First-principles data

Task: estimate the r2SCAN + SOC result for tantalum dioxide (space group I4_1/a) (remark: The undoped crystal's own electrons and holes change the coefficient by 10 μV/K or more up to 10¹⁹ per cm³ at 600 K and up to 10²⁰ at 900 K, and the second set's often at heavier doping and lower temperature too. Those values, of which some even have their sign reversed, hang on the gap, and on giving electrons and holes the same relaxation time. r2SCAN usually makes a gap too narrow. HSE06 gives these bands a gap of 1.32 eV; The holes are so heavy that they may hop rather than move in bands, which the calculation assumes).
Answer: undoped conductivity σ divided by scattering time τ at 300 K 1.3e-05 ×10¹⁸ per Ω m s, undoped conductivity σ divided by scattering time τ at 600 K 0.022 ×10¹⁸ per Ω m s and undoped conductivity σ divided by scattering time τ at 900 K 0.32 ×10¹⁸ per Ω m s

Task: estimate the r2SCAN meta-GGA result for Fe5O8 (space group C2/m).
Answer: distance to the convex hull 50 meV per atom and mass density 4.98 g/cc

Task: estimate the HSE06 hybrid DFT result for a calcium atom occupying a lanthanum lattice site paired with a missing aluminum atom in rhombohedral perovskite lanthanum aluminate (remark: a level of Ca_La–v_Al may be missing; shallow levels aren't counted).
Answer: lowest stable charge state q_min -4 e

Task: estimate the r2SCAN meta-GGA result for the 197Au Mössbauer spectrum of InAuMg2La (space group I4mm).
Answer: quadrupole splitting ΔEQ of Au -0.62 mm/s, principal EFG component Vzz at the Au site -5.84 ×10²¹ V/m² and Au quadrupolar asymmetry parameter ηQ 0.00

Task: estimate the r2SCAN shifted to the HSE06 gap result for FrPt(SO4)2 (space group P-1).
Answer: energy at which direct absorption first reaches 10 per micrometre 2.07 eV and coefficient of direct absorption for 589 nm light 17 per μm

Task: estimate the r2SCAN with HSE06 band edges result for a niobium atom occupying a tellurium lattice site in tellurium trioxide (space group R-3c).
Answer: (0/-1) defect level above the top of the valence band 1.21 eV and (0/-1) defect level below the bottom of the conduction band 1.72 eV

Q: What does r2SCAN+rVV10 give for the 197Au Mössbauer spectrum of SnAuYTe3 (space group Cmcm)?
A: The quadrupole splitting ΔEQ of Au is 0.52 mm/s, the principal EFG component Vzz at the Au site is 4.80 ×10²¹ V/m² and the Au quadrupolar asymmetry parameter ηQ is 0.43.

Task: estimate the r2SCAN shifted to the HSE06 gap result for TcOF3 (space group P2_12_12_1).
Answer: index of refraction at 589 nm 2.31

Task: estimate the r2SCAN + SOC result for mobile holes (h⁺) in ordered Bi2Te1.5Se1.5 (space group Cm) (remark: The undoped crystal's own electrons and holes change the coefficient by 10 μV/K or more up to 10¹⁸ per cm³ at 300 K, up to 10¹⁹ at 600 K and up to 10²⁰ at 900 K, and the second set's often at heavier doping and lower temperature too. Those values, of which some even have their sign reversed, hang on the gap, and on giving electrons and holes the same relaxation time. r2SCAN usually makes a gap too narrow. HSE06 gives these bands a gap of 0.21 eV).
Answer: peak relaxation-time-normalized power factor at 900 K 46 ×10¹⁰ W/(m K² s)

Q: What does HSE06 + SOC give for Sr3Ge2N2 (space group P21/m)?
A: The Seebeck coefficient S (undoped, DOS scattering, 300 K) is -6 μV/K.

Q: What does r2SCAN meta-GGA give for ordered Ba0.5Ca1.5Si5O3N6 (space group P1)?
A: The index of refraction (polarization at polar angle 80° from z, azimuth −149° from x) is 1.941.

Task: estimate the r2SCAN meta-GGA result for the 197Au Mössbauer spectrum of Au2ZrMg (space group P4/mmm).
Answer: quadrupole splitting ΔEQ of Au -0.67 mm/s, principal EFG component Vzz at the Au site -6.31 ×10²¹ V/m² and Au quadrupolar asymmetry parameter ηQ 0.00

Q: What does r2SCAN meta-GGA give for ordered Ga0.5Al0.5N (space group I-42d)?
A: The largest electro-optic tensor element rij is 0.30 pm/V, the (n³r)_max is 3.14 pm/V and the maximum electro-optic figure of merit n³r/ε (ε along the field) is 0.35 pm/V.

Q: What does r2SCAN+rVV10 give for C12H8Hg2I4N6 (space group P-1)?
A: The principal EFG component Vzz at the Hg site is -27.0 ×10²¹ V/m², the Hg quadrupolar asymmetry parameter ηQ is 0.71, the absolute value of eQV_zz/h at the mercury nucleus is 253 MHz and the frequency of the uppermost Hg NQR line is 137 MHz.

Task: estimate the r2SCAN+rVV10 result for Mn3VSe4 (space group Cmm2).
Answer: formation energy -0.8 eV/atom

Task: estimate the r2SCAN + SOC result for Bi3AsSe3 (space group P2_1/m) (remark: The undoped crystal's own electrons and holes change the coefficient by 10 μV/K or more up to 10¹⁹ per cm³ at 300 K, up to 10²⁰ at 600 K and up to 10²⁰ at 900 K, and the second set's often at heavier doping and lower temperature too. Those values, of which some even have their sign reversed, hang on the gap, and on giving electrons and holes the same relaxation time. r2SCAN usually makes a gap too narrow. HSE06 gives these bands a gap of 0.04 eV).
Answer: undoped Seebeck coefficient at 900 K -54 μV/K